First-principles data

With PET-OMat-S+D3(BJ) (machine-learned potential), we obtain for carbon diselenide (CSe2) [Pa-3, cubic] a bulk modulus B_0 of 9 GPa.
With PET-OMat-S (machine-learned potential), we obtain for Co5O8 [F-43m] a bulk modulus B_0 of 140 GPa.
Calculations on CoLaZn6 [P4/mmm, tetragonal] with GGA-PBEsol (remark: not the ground state) yield a bulk modulus B_0 of 85 GPa.
With GGA-PBEsol, we obtain for Ge2Nb3Sn2Ti [P3m1, trigonal] a bulk modulus B_0 of 130 GPa.
With r²SCAN, we obtain for Cu2Ni2RhTi [Imm2, orthorhombic] a bulk modulus B_0 of 205 GPa.
With CHGNet 0.3.0 (machine-learned potential), we obtain for NiCu3O6 [Cmmm] a bulk modulus B_0 of 142 GPa.
Calculations on InLaNi4 [Cmmm, orthorhombic] with PET-OMat-S (machine-learned potential) yield a bulk modulus B_0 of 117 GPa.
With SevenNet-0 (machine-learned potential), we obtain for Al2FeNi [P4/mmm, tetragonal] a bulk modulus B_0 of 219 GPa.
With r²SCAN, we obtain for Mn3ZnC2 [P63/mmc] (spins ferromagnetic) (remark: doubtful) a bulk modulus B_0 of 162 GPa.
Calculations on Cr5Ni3 [Cmmm, orthorhombic] with GGA-PBEsol yield a bulk modulus B_0 of 266 GPa.
Calculations on PtS3SeTi [Pm, monoclinic] with r2SCAN+rVV10 yield a bulk modulus B_0 of 41 GPa.
With PET-MAD-S 1.6 (machine-learned potential), we obtain for Ba2HfZrSb4 [P2/m] a bulk modulus B_0 of 50 GPa.
Calculations on Sc4SnTe3 [Pm-3m, cubic] (keeping the Sc4GeTe3 lattice) with GGA-PBEsol yield a bulk modulus B_0 of 85 GPa.
With PET-OMAD-S (machine-learned potential), we obtain for As4Sc5Se [I4/m, tetragonal] a bulk modulus B_0 of 87 GPa.
With r²SCAN, we obtain for chalcopyrite copper aluminum diselenide a bulk modulus B_0 of 72 GPa. In experiments on it, the bulk modulus is 84 GPa (chalcopyrite).
Calculations on Nb2NiTa8 [C2/m, monoclinic] with PET-OMat-S (machine-learned potential) yield a bulk modulus B_0 of 189 GPa.
Calculations on NNiZn [P4/mmm, tetragonal] with GGA-PBEsol yield a bulk modulus B_0 of 168 GPa.
Calculations on AlBiCd2O6 [R3, rhombohedral] with SevenNet-0 (machine-learned potential) yield a bulk modulus B_0 of 125 GPa.
Calculations on Cl3CsK2 [P-3m1, trigonal] with GGA-PBEsol yield a bulk modulus B_0 of 17 GPa.
Calculations on Sr2ZrSnO6 [C2/m] (on the lattice of Sr2ZrTiO6) with r²SCAN yield a bulk modulus B_0 of 203 GPa.
With GGA-PBEsol, we obtain for HgCu8 [I4/mmm] a bulk modulus B_0 of 155 GPa.
Calculations on Al2EuPt [R-3m, rhombohedral] with MACE-MPA-0 (machine-learned potential) yield a bulk modulus B_0 of 72 GPa.
Calculations on Sr4CaTe5 [R-3m] with SevenNet-l3i5 (machine-learned potential) yield a bulk modulus B_0 of 33 GPa.
Calculations on KLuTe2 [P63/mmc, hexagonal] with CAM-B3LYP+SOC yield a bulk modulus B_0 of 30 GPa.
Calculations on AgAuIn8 [C222] with MACE-MPA-0 (machine-learned potential) yield a bulk modulus B_0 of 40 GPa.
With SevenNet-0 (machine-learned potential), we obtain for CdFeC2O6 [R-3] a bulk modulus B_0 of 87 GPa.
Calculations on GeLaPt3 [P4mm, tetragonal] with HSE06 yield a bulk modulus B_0 of 137 GPa.
Calculations on Lu3BiO6 [R-3] with SevenNet-0 (machine-learned potential) yield a bulk modulus B_0 of 139 GPa.
With GGA-PBEsol, we obtain for AuPdSn4 [P4/mmm, tetragonal] a bulk modulus B_0 of 86 GPa.
With PET-MAD-S 1.6 (machine-learned potential), we obtain for ZrTaBSn [P3m1] a bulk modulus B_0 of 121 GPa.
With MACE-MPA-0 (machine-learned potential), we obtain for Hf2Cr3Fe [R-3m] a bulk modulus B_0 of 180 GPa.
Calculations on AsBeRb [P63/mmc, hexagonal] (keeping the RbBeP lattice) with PET-OMAD-S (machine-learned potential) yield a bulk modulus B_0 of 53 GPa.